Calculated properties

Within PET-MAD-S 1.6 (machine-learned potential), KTlAu2I4 in I222 (biaxial ε_∥ = -2.4%, (010) plane) is found to have a strain energy of 2.404 meV per atom and a mean biaxial stress (tension positive) of -0.408 GPa.
Within PBEsol, CaAgTeF in P4/nmm (+1% uniaxial strain along [001]) is found to have a strain energy of 0.248 meV per atom and a uniaxial stress σ (positive in tension) of 0.488 GPa.
Within PET-MAD-S 1.6 (machine-learned potential), VZnGa2 in I-4m2 (uniaxial [001] strain of +2.4%) is found to have a strain energy of 5.034 meV per atom and a uniaxial stress σ (positive in tension) of 4.527 GPa.
Nb4Mo3Ru in Pmmm (biaxial ε_∥ = +1%, (001) plane) was studied in PET-OMat-S (machine-learned potential), where its strain energy equals 3.098 meV per atom and its mean biaxial stress (tension positive) equals 2.921 GPa.